At the DFT-HSE06 level, HfBiLiS4 in Imma, no. 74 shows a theoretical least direct gap of 1.85 eV, a theoretical band gap with spin-orbit coupling of 1.80 eV and a theoretical least direct gap with spin-orbit coupling of 1.81 eV. At the DFT-HSE06 level, Ho2TbNa3S6 in C2/m, no. 12 (remark: 4f levels left out) shows a theoretical least direct gap of 3.59 eV. At the DFT-HSE06 level, K2ThI6 in P-31m shows a theoretical least direct gap of 4.34 eV, a theoretical band gap with spin-orbit coupling of 3.96 eV and a theoretical least direct gap with spin-orbit coupling of 4.06 eV. At the DFT-HSE06 level, MoMnTlF6 in P-31c, no. 163 shows a theoretical least direct gap of 4.11 eV. At the DFT-HSE06 level, Be3K2Se4 in P2/c, no. 13 shows a theoretical least direct gap of 4.01 eV and a theoretical band gap with spin-orbit coupling of 3.87 eV. At the DFT-HSE06 level, Fe5O3F7 in C2 shows a theoretical least direct gap of 1.38 eV. According to DFT-HSE06, C12H8Cl2N2 in P21/c, no. 14 has a theoretical least direct gap of 3.13 eV and a theoretical band gap with spin-orbit coupling of 2.75 eV. At the DFT-HSE06 level, PuSm2Sr3N6 in C2/m, no. 12 (remark: 4f levels left out) shows a theoretical least direct gap of 1.67 eV.